According to GGA-PBEsol, a (110) slab of rocksalt aluminum nitride (5.7 Å thick film) has a surface energy of 3.3 J/m².

At the GGA-PBEsol level, the (110) surface of CoCuAl (space group F-43m) (3.9 Å film) shows a density of states within about 0.2 eV of the Fermi level of 1.026 states/eV per atom, a spin polarisation near the Fermi level of -50.33 % and a largest spin moment on one atom of 1.108 μB.

At the PW91 level, a (001) slab of NaCl-type indium(III) arsenide (11.3 Å thick film) shows a density of states within about 0.2 eV of the Fermi level of 0.545 states/eV per atom.

According to rSCAN, a (11-20) slab of wurtzite aluminum antimonide (8.7 Å thick film) has a surface energy of 0.6 J/m².

At the GGA-PBEsol level, substitutional Cl on the O site (Cl(O)) (next to 2 Ta) in monoclinic TaNbO5 (tantalum niobium oxide) (space group Pm) (substituted fraction x = 1/20) shows a substitution energy of 3.2 eV.

At the PET-MAD-S 1.6 (machine-learned potential) level, trigonal Sr3CaMg8 intermetallic (space group P3m1) shows a volume of 31 Å³ per atom.

At the GGA-PBEsol level, substitutional Sb on the Ge site (Sb(Ge)) in alpha-cristobalite germanium oxide (space group P4_12_12) (substituted fraction x = 1/8) shows a net spin moment of the cell of 1 μB and a largest spin moment on one atom of 0.212 μB.

At the PBE+D3(BJ) level, a neutral As antisite on the In site (As(In)) in rhombohedral InAlPAs (space group R3m) (28-atom cell, chemical potentials of the pure elements) (remark: doubtful: it includes the strain energy of another functional's geometry) shows a defect formation energy of 1.4 eV.

At the GGA-PBEsol level, a neutral Ru monovacancy (V(Ru)) in hexagonal WRu intermetallic (space group P-6m2) (36 atoms per supercell) shows a mean outward shift of the defect site's first shell of neighbours of -0.006 Å and a largest shift of a host atom of 0.052 Å.

At the r2SCAN meta-GGA level, a (101) slab of tetragonal Ni2TlS2 (nickel thallium sulfide) (space group I4/mmm) (3.6 Å thick film) shows a density of states within about 0.2 eV of the Fermi level of 0.609 states/eV per atom.

At the GGA-PBE level, a (0001) slab of hexagonal Ti3Se4 (titanium selenide) (space group P6_3/m) (3.6 Å thick film) shows a work function of 4.7 eV.

At the GGA-PBEsol level, substitutional Ag on the Sn site (Ag(Sn)) in rhombohedral PbSnSTe (space group R3m) (substituted fraction x = 1/7) (remark: doubtful) shows a substitution energy of 1.1 eV.

According to GGA-PBEsol, a 2D slab of TiCrO2Cl2 (remark: doubtful) has a work function of 4.6 eV.

At the PET-OMat-S (machine-learned potential) level, a neutral W antisite on the Te site (W(Te)) (next to 3 W) in hexagonal WMoTe4 (tungsten molybdenum telluride) (space group P-6m2) (24-atom cell, chemical potentials of the pure elements) (remark: doubtful: it includes the strain energy of another functional's geometry) shows a defect formation energy of 4.3 eV.

At the PBEsol+D3 level, a neutral Al monovacancy (V(Al)) (site 1 of 2) in trigonal GaAlAs2 (gallium aluminum arsenide) (space group P3m1) ((0001)-oriented, in-plane biaxial strain of +2.4%, supercell size 32 atoms) (remark: doubtful: the moment doesn't fit the electron count, so bands are partly filled on this k-mesh) shows a net spin moment of the cell of 1.109 μB and a largest spin moment on one atom of 0.321 μB.

According to r2SCAN+D3(BJ)-ATM, Mg3Zn2CdS3Se3 (space group P31m) has a computed band gap of 2.4 eV.

According to GGA-PBE, rhombohedral RuCuAl4 intermetallic (space group R-3m) has a density of states within about 0.4 eV of the Fermi level of 0.391 states/eV per atom.

At the PBE+D3(BJ) level, monoclinic MoReS4 (molybdenum rhenium sulfide) (space group Pm) shows a volume of 17 Å³ per atom.

According to GGA-PBE, a (11-20) slab of rhombohedral PtPd2Bi3 intermetallic (space group R-3c) (7.4 Å thick film) has a work function of 4.3 eV.

At the GGA-PBE level, a slab model of the (001) surface of zirconium monocarbide (thickness ~9 Å, Ti replacing the outermost Zr atoms) shows a density of states within about 0.2 eV of the Fermi level of 0.155 states/eV per atom.

According to LDA+U, substitutional B on the C site (B(C)) in rhombohedral MnFeC2O6 (space group R-3) (substituted fraction x = 1/8) (remark: not the ground state) has a net spin moment of the cell of 37 μB and a largest spin moment on one atom of 4.650 μB.

At the GGA-PBE level, a (100) slab of tetragonal YPt2Si2 (yttrium platinum silicide) (space group P4/nmm) (8.4 Å thick film) shows a mean distance to the nearest neighbour of 2.535 Å, a distance between the film's outermost nuclei of 6.605 Å and a shortest distance between two atoms of 2.380 Å.

According to PET-OMat-S (machine-learned potential), rhombohedral Ti3HfCN3 (space group R3m) has a bulk modulus of 255 GPa.

At the GGA-PBEsol level, rhombohedral CdCoSn2O6 (cadmium cobalt tin oxide) (space group R3) shows a net moment of 0.3 μB per atom.